DFT results

the reaction Al(C2H5)3F* → Al(C2H5)3* + F* on Al/Rh-terminated RhAl(110)
functional: harmonic transition-state theory on optB88-vdW//rev-vdW-DF2
remark: the same calculation in rev-vdW-DF2 missed its lab check on barriers; a bond is so stretched that an adsorbate may be little more than its pieces
log10 of the forward rate constant in s⁻¹ at 200 °C: 8.2
log10 of the forward rate constant in s⁻¹ at 300 °C: 9.0
log10 of the forward rate constant in s⁻¹ at 400 °C: 9.6

amorphous organosilicate dielectric (SiCOH) containing one -CH3 group per silicon atom (simulated as Si$_{22}$C$_{22}$O$_{33}$H$_{66}$), one HCl molecule
functional: transition-state theory on rev-vdW-DF2 on r2SCAN+rVV10 geometries
remark: not checked against measurements; the glass is a bond-switching model; uncertain by an order of magnitude or more; a real film may be far more permeable; in some cells a lower path may be missing, or the top is approximate, as no saddle converged, or one of the path's saddles is unconfirmed, so the barrier may be too low
base-10 logarithm of the dilute-gas permeability P in mol/(m s Pa) at 200 °C, median across 5 cells: -16.3
base-10 logarithm of the dilute-gas permeability P in mol/(m s Pa) at 400 °C, median across 5 cells: -15.9

low-density amorphous InGaZnO$_4$ (5.53 g/cm³), Zn atom (neighbours O at 1.99, 1.99 and 2.03 Å; H at 1.76 Å; nearest metal Ga at 2.89 Å; 1.76 Å from the defect) at an O vacancy holding one H (charge +1; as H on metal; the missing O was bonded to 3 In and 1 Zn; nearest metals In at 1.8 Å, In at 2.5 Å, In at 2.8 Å, In at 2.9 Å and Zn at 3.0 Å)
functional: HSE06 ΔSCF on r2SCAN geometries
remark: not checked against measurements; a learned potential made the glass; without the cell's charged background, about 0.2 eV higher per unit of positive charge
Zn 2p core-level shift (CLS) from the mean Zn binding energy in the pristine film: 0.50 eV

α-cristobalite SiO$_2$(101) with 2.4 -OSi(CH3)3 nm⁻² and 2.4 OH nm⁻², etch step (*O)Si(CH3)3 + SF4(g) → (*O)SiF(CH3)2 + CH3(SF3)(g) (SF4 replacing CH3), surface unit cell of 1.63 nm²
functional: ωB97M-V//r2SCAN+rVV10 with a CCSD(T) cluster correction
remark: not checked against measurements; a better way to the gas may need less
reaction energy of the product desorption step: 0.61 eV

pair of neutral Mn and Ni atoms in vacuum, lowest state found, referenced to the free atoms
functional: scalar-relativistic CCSD(T)
remark: not checked against measurements
E$_{int}$ at R = 0.25 Å: 7581.3 eV
E$_{int}$ at R = 0.3 Å: 4888.6 eV
E$_{int}$ at R = 0.35 Å: 3328.4 eV
E$_{int}$ at R = 0.4 Å: 2363.8 eV
E$_{int}$ at R = 0.45 Å: 1635.4 eV
E$_{int}$ at R = 0.6 Å: 583.0 eV

Ti(OiPr)4 adsorbed on bare bixbyite In2O3(111), molecular adsorption, coverage 0.56 nm⁻²
functional: r2SCAN+rVV10
shortest O-In bond length between adsorbate and surface: 2.24 Å
shortest Ti-O bond length between adsorbate and surface: 2.02 Å
largest change in titanium-oxygen bond length on adsorption: 0.154 Å
largest change in carbon-oxygen bond length on adsorption: 0.028 Å

amorphous Ga-Zn mixed oxide with a molar Ga-to-Zn ratio of 1:2, O atom (bonded to 2 Ga and 2 Zn; 3.16 Å from the defect) at an O vacancy holding one H (charge +1; as H on metal; the missing O was bonded to 1 Ga and 3 Zn; nearest metals Ga at 1.8 Å, Zn at 1.9 Å, Zn at 2.4 Å, Zn at 3.0 Å and Zn at 3.2 Å)
functional: LAK on r2SCAN geometries
remark: such values missed their lab check; a learned potential made the glass
¹⁷O QCC (C_Q): -1.87 MHz

fcc Rh, substitutional Sb
functional: DFT-PBEsol
remark: this method missed its lab check
relaxation volume ΔV$_{rel}$: 5.4 Å³
formation energy sensitivity to equibiaxial tensile strain in the (111) plane, ∂E$_{form}$/∂ε: -148 meV/%
slope of defect formation energy vs. axial tensile strain, uniaxial stress in the [100] direction: -39 meV/%